{"compound": "one added water molecule (whole or as two hydroxyls) in amorphous In-Ga oxide (In:Ga = 3:1)", "system": "at a site beside a void where it rests at charge 0 as two hydroxyls, with O bonded to In at 2.17 Å, In at 2.21 Å, In at 2.23 Å, and O bonded to Ga at 1.86 Å, Ga at 2.17 Å, Fermi level at the conduction band minimum, against water vapour", "method": "DD-PBE0", "remark": "a learned potential made the glass; not checked against measurements, and a related check on crystals missed; without dispersion; one site in one model", "ΔE_f (charge 0) [eV]": -0.43}
{"compound": "cyclo[CCCHCHCH] adsorbed on Mo(110)", "method": "rev-vdW-DF2", "remark": "this method missed its lab check", "energy of formation from CH₄(g) and H₂(g) [eV]": 4.07}
{"compound": "fluorine interstitial (F_i) in amorphous InGaZnO₄", "system": "site of a twofold-coordinated fluoride anion at charge -1, F–In distances of 2.08 and 2.15 Å, Fermi energy at the conduction band edge, with respect to ½F₂", "method": "DD-PBE0", "remark": "a learned potential made the glass; not checked against measurements; one site in one model", "ΔE_f (charge -1) [eV]": -3.34}
{"compound": "SiN(C(CH3)(NCH3))(CH3) adsorbed on Sc/Si-terminated ScSi(010) (axes c < a < b)", "method": "r2SCAN+rVV10//rev-vdW-DF2", "remark": "the same calculation in rev-vdW-DF2 missed its lab check; the program warned about an electronic state", "formation energy with CH₄(g), NH₃(g), SiH₄(g) and H₂(g) as reference species [eV]": 3.09}
{"compound": "CH adsorbed on the Si-precovered (7.8 nm⁻²), Ni/Si-terminated (111) surface of NiSi", "system": "lateral cell area: 1.16 nm²", "method": "rev-vdW-DF2", "remark": "this method missed its lab check on clean surfaces; the surface itself rearranges", "energy of formation from CH₄(g) and H₂(g) [eV]": 0.71, "adsorption energy penalty vs. the clean surface (positive = weaker binding) [eV]": -0.22}
{"compound": "CCHCHCHO adsorbed on W(110)", "method": "r2SCAN+rVV10//rev-vdW-DF2", "remark": "the same calculation in rev-vdW-DF2 missed its lab check", "E_f [CH₄(g)/H₂O(g)/H₂(g) reference] [eV]": 2.51}
{"compound": "nitrogen substituting for oxygen in amorphous indium gallium zinc oxide (In:Ga:Zn = 10:1:1)", "system": "on O site, pre-defect bond distances 2.03 Å to Zn and 2.13/2.16/2.37 Å to In, E_C − E_F = 0, w.r.t. ½N₂ and ½O₂", "method": "HSE06", "remark": "a learned potential made the glass; not checked against measurements, and a related check on crystals missed; one site in one model; includes a lasting rearrangement of the glass", "ΔE_f (charge +1) [eV]": 4.78}
{"compound": "interstitial H atom near the interface of Al₂O₃ with GaN(0001)", "system": "4.6 Å into the amorphous Al2O3 from interface 2, the N face, (000-1), of GaN against Al2O3, bonded to 1 O at charge +1, bonded to 1 Al at charge -1, Fermi level at the VBM of GaN, against H2 molecules", "method": "HSE06", "remark": "one site in one model; not checked against measurements", "ΔE_f, charge state 0 [eV]": 2.47, "ΔE_f, charge state -1 [eV]": 3.60}
{"compound": "CHCHCH adsorption on Si-terminated MnP-type RhSi(011), axes ordered b < a < c", "method": "r2SCAN+rVV10//rev-vdW-DF2", "remark": "the same calculation in rev-vdW-DF2 missed its lab check", "energy of formation from CH₄(g) and H₂(g) [eV]": 3.37}
{"compound": "an interstitial O2 molecule in amorphous In-Ga oxide (In:Ga = 2:1)", "system": "at a site beside a void where it rests at charge 0 as a triplet O2 molecule, with O bonded to In at 2.60 Å, and O bonded to In at 2.54 Å, Fermi level at the conduction band minimum, against O2 gas", "method": "DD-PBE0", "remark": "a learned potential made the glass; not checked against measurements, and a related check on crystals missed; without dispersion; one site in one model; includes a lasting rearrangement of the glass", "ΔE_f (charge 0) [eV]": 0.79, "ΔE_f (charge -1) [eV]": -0.32, "ΔE_f (charge -2) [eV]": -1.61}
{"compound": "Mo(N(CH3)2)(NH) adsorbed on Mo/N-terminated β-Mo2N(001)", "method": "optB88-vdW//rev-vdW-DF2", "remark": "the same calculation in rev-vdW-DF2 missed its lab check", "formation energy referenced to solid Mo and gas-phase CH₄, NH₃ and H₂ [eV]": 0.54}
{"compound": "F dopant at the O site of amorphous In-Ga-O with cation ratio In:Ga = 1:1", "system": "at an O site originally bonded to Ga at 1.82 Å, In at 2.03 Å, Ga at 2.11 Å, Fermi level at the conduction band minimum, against ½F2 and ½O2", "method": "HISS", "remark": "a learned potential made the glass; not checked against measurements; one site in one model", "ΔE_f (charge +1) [eV]": -0.53}